{"compound": "Ca₃LaPd₄", "space_group": "P4/mmm, no. 123", "method": "HSE06 hybrid DFT", "remark": "doubtful: it includes the strain energy of another functional's geometry", "E_form [eV/atom]": -0.78}
{"compound": "In2AlN2As", "space_group": "P3m1", "method": "PET-OMat-S (machine-learned potential)", "volume per atom [A^3/atom]": 17.8}
{"compound": "O₁₂Rh₂Y₅", "space_group": "C2/m, no. 12", "system": "at a pressure of 8 GPa", "method": "r2SCAN meta-GGA", "longest Y–neighbour distance in the first coordination sphere [angstrom]": 2.359, "change in cell volume [%]": -4.357}
{"compound": "MgIn2ZrN4", "space_group": "Pmm2", "method": "r2SCAN meta-GGA", "calculated minimum direct band gap [eV]": 1.125}
{"compound": "SnGeSeTe", "space_group": "R3m", "system": "+2% biaxial strain in the (10-10) plane", "method": "MACE-MPA-0 (machine-learned potential)", "volume per atom [A^3/atom]": 29.3}
{"compound": "ordered Mg₀.₈Hg₀.₂S", "space_group": "R3̄m, no. 166", "method": "vdW-DF3-opt1", "calculated electronic band gap [eV]": 0.80}
{"compound": "YZrPt6", "space_group": "P4/mmm", "method": "MACE-MPA-0 (machine-learned potential)", "lowest zone-center optical phonon frequency (negative if imaginary) [cm-1]": 82.24}
{"compound": "Al₂MoTi₃", "space_group": "P3̄m1, no. 164", "method": "r2SCAN meta-GGA", "volume per atom [A^3/atom]": 16.0}
{"compound": "C₂₀H₁₄MnS₁₀", "space_group": "P1̄, no. 2", "method": "r2SCAN meta-GGA", "maximum local spin moment [μ_B]": 3.641}
{"compound": "CMn₂Sn₂Zr₂", "space_group": "I4/mmm, no. 139", "system": "in the Mn₂Zr₂CGe₂ lattice", "method": "DFT (PBEsol)", "mean distance to the closest neighbouring atom [angstrom]": 2.209, "average distance from the Sn site to its 9 nearest neighbors [angstrom]": 2.676}
{"compound": "Co₂FeIn₂Ir₂Mn", "space_group": "P4̄m2, no. 115", "method": "DFT (PBEsol)", "calculated electronic band gap [eV]": 0.00}
{"compound": "GeO₆Sn₂Zn₃", "space_group": "P4mm, no. 99", "system": "at a pressure of 3 GPa", "method": "DFT-LDA", "hole effective mass (harmonic mean over directions) [mₑ]": 0.905}
{"compound": "tantalum diarsenide (TaAs₂)", "space_group": "C2/m, no. 12", "system": "(001) plane strained biaxially by -2%", "method": "r2SCAN meta-GGA", "calculated electronic band gap [eV]": 0.00}
{"compound": "HfS₆SnW", "space_group": "P3m1, no. 156", "method": "HSE06 hybrid DFT", "remark": "doubtful: it includes the strain energy of another functional's geometry", "E_form [eV/atom]": -0.79}
{"compound": "KCN", "space_group": "R3m", "system": "at 5 GPa", "method": "TM", "volume per atom [A^3/atom]": 15.9}
{"compound": "Ge₂Pt₂Y", "space_group": "I4/mmm, no. 139", "method": "RPA@r2SCAN", "E_form [eV/atom]": -0.82}
{"compound": "CdMg₂S₄Sn", "space_group": "C2/m, no. 12", "method": "DFT-LDA", "calculated electronic band gap [eV]": 0.54}
{"compound": "Ba₂IKO₆", "space_group": "Fm3̄m, no. 225", "method": "BEEF-vdW", "calculated minimum direct band gap [eV]": 2.874}
{"compound": "BMnO₃", "space_group": "R3̄c, no. 167", "method": "HSEsol", "maximum local spin moment [μ_B]": 3.986}
{"compound": "MoS₄Se₂V₂", "space_group": "P6̄m2, no. 187", "method": "r2SCAN+rVV10", "E_form [eV/atom]": -0.98}
{"compound": "Fe₆Ge₄NbSi₂", "space_group": "P6/mmm, no. 191", "method": "HSE12s", "total magnetic moment per atom [Bohr magnetons per atom]": 0.00}
{"compound": "6H-silicon carbide", "system": "shear strain of +2.25% between the [11̄00] and [112̄0] directions", "method": "PET-OMAD-S (machine-learned potential)", "strain-induced change in total energy [meV atom⁻¹]": 2.867, "stress in shear [GPa]": 3.955}
{"compound": "O₅SnZn₄", "space_group": "Immm, no. 71", "method": "MACE-MPA-0 (machine-learned potential)", "volume per atom [A^3/atom]": 11.4}
{"compound": "Se₈SnVW₂", "space_group": "P3m1, no. 156", "method": "rMS-RPBEl", "total magnetic moment per atom [Bohr magnetons per atom]": 0.10}